{"formula": "PdAl", "sg": "P213", "xc": "LDA", "density of states within about 0.4 eV of the Fermi level [states/eV per atom]": 0.267}
{"formula": "Ta12FeOsRu2", "sg": "Cm", "xc": "r2SCAN+rVV10", "density of states within about 0.4 eV of the Fermi level [states/eV per atom]": 0.577}
{"formula": "Ba2FeNbO6", "sg": "P4/mmm", "xc": "HSE", "remark": "not the ground state", "density of states within about 0.4 eV of the Fermi level [states/eV per atom]": 0.012, "largest spin moment on one atom [μB]": 4.180}
{"formula": "Ni5GaBi", "sg": "P4/mmm", "xc": "GGA-PBEsol", "density of states within about 0.4 eV of the Fermi level [states/eV per atom]": 0.751}
{"formula": "Hf6FeTe2", "sg": "P31m", "case": "Cl atom occupying a Te lattice site (ClTe), 1 in 6", "xc": "HSE", "density of states within about 0.4 eV of the Fermi level [states/eV per atom]": 0.470}
{"formula": "TlYbS2", "sg": "R-3m", "case": "neutral H interstitial (H(i)), 28-atom cell", "xc": "TM", "density of states within about 0.4 eV of the Fermi level [states/eV per atom]": 0.361}
{"formula": "TaRu3", "sg": "P63/mmc", "xc": "SOGGA", "density of states within about 0.4 eV of the Fermi level [states/eV per atom]": 1.126}
{"formula": "Zr3Ti2Pt3", "sg": "P63/mcm", "case": "neutral Zr interstitial (Zr(i)), 32-atom cell", "xc": "r2SCAN+D3(BJ)-ATM", "density of states within about 0.4 eV of the Fermi level [states/eV per atom]": 0.938}